Within HSE06 on r2SCAN geometries, an O atom (bonded to 3 In; 3.10 Å from the defect) at an O vacancy (charge +2; the missing O was bonded to 4 In; nearest metals In at 2.1 Å, In at 2.2 Å, In at 2.3 Å, In at 2.7 Å and In at 3.5 Å) in amorphous In2O3 (remark: such values missed their lab check; a learned potential made the glass; the structure isn't a minimum in HSE06; includes a lasting rearrangement of the glass) is found to have an electric quadrupole coupling constant C_Q of the O-17 nucleus of 5.20 MHz.
The reaction O-H* + HfI4 → O-HfI3* + HI on a-TiO$_{2}$ slab with 4.1 surface OH per nm² (cell footprint 1.46 nm²) was studied in rev-vdW-DF2//r2SCAN+rVV10 (remark: r2SCAN+rVV10 missed its lab check on barriers; one patch of a glass that a learned potential made), where its activation energy from the adsorbed state equals 0.55 eV and its E$_{TS}$ − E(separated reactants) equals -1.29 eV.